Simulation summary

Compound & Symmetry & Case & Theory & Remark & Result \\
\hline
reaction Ru(EtCp)(dmpd)* → Ru(cyclo[C(CHCH3)CHCHCHCH])(dmpd)* + H* on Ru(0001) precovered with 10.1 H per nm² & - & 1.59 nm² cell, dmpd: 2,4-dimethylpentadienyl & r²SCAN+rVV10//rev-vdW-DF2 & the same calculation in rev-vdW-DF2 missed its lab check on clean surfaces' barriers; the search may have missed a lower arrangement of the layer; any barrier to entering the layer is left out & apparent activation energy relative to the gas-phase reactant -1.20 eV \\
cadmium telluride (CdTe) & F-43m, cubic & γ-line for a rigid shift of 1/2[1-10] on the (111) plane, shuffle-set slip, 10×10²⁰ valence-band holes per cubic centimeter & r2SCAN & - & length of the slip vector, b 4.637 Å \\
zinc blende Ge$_{0.5}$Si$_{0.5}$ & - & substitutional gallium impurity at the germanium site, ordered host, defect in charge state -1, excluding free-carrier scattering & PBEsol (partly with r²SCAN force constants) + T-matrix and Boltzmann transport & the same calculation in r2SCAN missed its lab check on dopants that give free carriers; the real, disordered material conducts heat much less well & defect concentration for a 10% reduction in lattice thermal conductivity at 300 K 1.1e+20 cm^-3 \\
SiHCl$_3$* → SiHCl$_2$* + Cl* on the Si-terminated Mo$_3$Si(110) surface & - & - & rev-vdW-DF2 & not checked against measurements & ΔE$_r$ (each adsorbed species calculated separately) -1.01 eV \\
molybdenum (Mo) & Im-3m, cubic & freestanding 2.37 nm thick membrane with (100) surface orientation, made, 15 ML, T = 300 K, I ∥ [011] & r2SCAN & not checked against measurements & Sharvin conductance per unit width 24.1 G₀/nm; specific ballistic conductance G$_b$/A 0.791 ×10¹⁵ S/m²; (G$_{bal}$/A)/(G$_{bal}$/A)_bulk 0.687; conductivity ratio σ/σ$_{bulk}$ assuming equal, constant relaxation times 0.410 \\
amorphous indium gallium oxide with an atomic In:Ga ratio of 2:1 & - & O atom (of a hydroxyl; neighbours Ga at 1.92 Å (which has 5 O), In at 2.11 Å (6 O); H at 0.967 Å; 0.97 Å from the defect) at interstitial H (charge -1; as a hydroxyl; nearest metals Ga at 2.4 Å, In at 2.6 Å, In at 2.6 Å, Ga at 2.8 Å and In at 2.9 Å) & HSE06 on r²SCAN geometries & such values missed their lab check; a learned potential made the glass; metals trap two of the electrons, and in HSE06 such forms are almost never as stable as charge +1 & oxygen-17 quadrupolar coupling C_Q -6.79 MHz; asymmetry parameter of the nuclear quadrupole interaction 0.83 \\
dissociation of adsorbed cyclo[C(C)CHCHCHCH] into cyclo[C(C)CCHCHCH]* and H* on Rh(111) & - & - & optB88-vdW//rev-vdW-DF2 & not checked against measurements & ΔE$_r$ (each adsorbed species calculated separately) 0.59 eV \\
amorphous HfO$_2$ with 6.7 OH/nm² & - & reaction EtOH → OEt* + H* (by O-H scission; EtOH = ethanol), lateral cell area: 1.19 nm² & r²SCAN+rVV10 & not checked against measurements; one patch of a glass that a learned potential made & adsorbed-product state energy with respect to the isolated reactants -1.04 eV \\
wurtzite ZnO with Li on 4.17% of the cation sites and Y on 4.17% of the cation sites & - & stress-free, one quasi-random Zn44Li2Y2O48 cell & PBEsol & not checked against measurements & lattice constant a 3.251 Å; unit-cell parameter c 5.204 Å \\
dissociation of adsorbed H$_2$ into 2 adsorbed H atoms on Ir(111) at a F precoverage of 13.6 nm⁻² & - & simulation cell of 1.03 nm² in the surface plane & harmonic transition-state theory on optB88-vdW//rev-vdW-DF2 & the same calculation in rev-vdW-DF2 missed its lab check on clean surfaces' barriers & log10 of the forward rate constant in s⁻¹ at 200 °C 9.8; log10 of the forward rate constant in s⁻¹ at 300 °C 10.3; log10 of the forward rate constant in s⁻¹ at 400 °C 10.7; log10 of the reverse rate constant in s⁻¹ at 300 °C, per site at unit coverages 10.1; log10 of the reactive sticking coefficient at 300 °C, neglecting site blocking by the layer 0.0 \\
layered hexagonal (held flat) GaN with As on 8.33% of the anion sites & - & σ = 0, Ga$_{48}$N$_{44}$As$_4$ supercell & r2SCAN & not checked against measurements & ΔE vs. wurtzite (B4) 533.9 meV per formula unit \\
AlH$_2$(acac) on CoAl(110) terminated by both Al and Co & - & acac: acetylacetonate & rev-vdW-DF2 & this method missed its lab check; some starts fell apart, so it may be short-lived & adsorbate binding energy (negative = attractive) -3.49 eV; formation energy relative to Al(s), CH$_4$(g), H$_2$O(g) and H$_2$(g) 0.74 eV \\